LDA predicts that Co3PtRu2Ta2 (C2/m, #12) has a formation enthalpy of -0.31 eV atom⁻¹.

N12 gives CuBC4N4 (P-43m) (-1.2% biaxial strain in the (111) plane) a lowest ω_opt(Γ) (< 0 if imaginary) of 91.18 1/cm, a ⟨ε_∞⟩ of 2.967, a n_avg (long-wavelength limit, mean over directions) of 1.722 and a birefringence (n_e − n_o) of 0.016.

PBEsol predicts that L21 Ru2SiV (at 10 GPa) (remark: not the ground state) has a calculated E_g of 0.00 eV.

r2SCAN predicts that La2Pt2SbP (P3m1) has a ρ × λ parallel to the c axis of 94.00 10⁻¹⁶ Ω m².

PBEsol predicts that GaTi3Zn2 (P4/mmm, #123) (+0.75% biaxial strain in the (001) plane) has a density of states within about 0.2 eV of the Fermi energy of 0.947 states/eV per atom, a strain energy of 0.826 meV atom⁻¹ and an average in-plane stress (tensile positive) of 0.991 GPa.

OFR2 predicts that RuZn2Zr (P4/mmm, #123) has a calculated E_g of 0.00 eV.

HSE06 predicts that MoNb2Ni3Ti6 (Cmmm, #65) has a formation enthalpy of -0.15 eV atom⁻¹.

MS2 gives Sc3ZrAs2 (P-4m2) a density of states within about 0.2 eV of the Fermi energy of 0.757 states/eV per atom.

LDA predicts that ordered Y3Al0.5Ga0.5N (Fm-3m, #225) (+4.5% shear strain between [110] and [001]) has a density of states within about 0.2 eV of the Fermi energy of 0.359 states/eV per atom, a strain energy of 8.431 meV atom⁻¹ and a shearing stress (τ) of 2.970 GPa.

PBEsol predicts that CGe3 (P-3m1, #164) has a formation enthalpy of 0.54 eV atom⁻¹.

r2SCAN+SOC gives Li2SSnTe3Zn (Cm, #8) (remark: doubtful) a hole effective mass (harmonic mean over directions) of 0.411 m₀.

optB88-vdW gives In2ZrF6 (P-3m1) (remark: without LO-TO splitting) a highest optical phonon frequency at Γ of 549 1/cm.